## transfer of one hydrogen atom from CH₃CH(CH₃)OH* to the surface, leaving CH₃CH(CH₃)O*, on Mo(110) initially covered with 2.3 EtCp groups/nm², surface cell area 1.75 nm²
r2SCAN+rVV10//rev-vdW-DF2 results
remark: the same calculation in rev-vdW-DF2 missed its lab check on clean surfaces' barriers
intrinsic activation energy of the surface step, from the adsorbed reactant: 0.30 eV

## reaction Rh(cod)(Cp)* → Rh(cyclo[CH2CH2CHCHCH2CHCHCH])(Cp)* + H* on Rh(111) precovered with 7.6 CO per nm², 1.57 nm² cell, cod: 1,5-cyclooctadiene
r2SCAN+rVV10//rev-vdW-DF2 results
remark: the same calculation in rev-vdW-DF2 missed its lab check on clean surfaces' barriers; the barrier may be too high, as the path starts above the reactants' lowest state; the slab's lower magnetic state isn't used
intrinsic activation energy of the surface step, from the adsorbed reactant: 1.28 eV
change in transition-state energy from the clean surface, with both energies relative to the gas: -0.62 eV

## reaction HCN* → CN* + H* on Ir(111) precovered with 6.8 CN per nm², surface cell area 1.03 nm²
r2SCAN+rVV10//rev-vdW-DF2 results
remark: the same calculation in rev-vdW-DF2 missed its lab check on clean surfaces' barriers; the barrier may be too high, as the path starts above the reactants' lowest state; the layer rearranges into a higher form than its reference, and a lower one may exist; the search may have missed a lower arrangement of the layer
intrinsic activation energy of the surface step, from the adsorbed reactant: 2.05 eV
ETS relative to the gas-phase reactant: 0.52 eV
change in transition-state energy from the clean surface, with both energies relative to the gas: 1.12 eV

## MoF₆(a) → MoF₅(a) + F(a) on Si-terminated t-MoSi₂(112) predosed to a coverage of 19.4 Mo atoms/nm², surface cell area 1.24 nm²
rev-vdW-DF2 results
remark: this method missed its lab check on clean surfaces' barriers; an adsorbed state may be short-lived; further bonds break past the saddle
intrinsic activation energy of the surface step, from the adsorbed reactant: 0.06 eV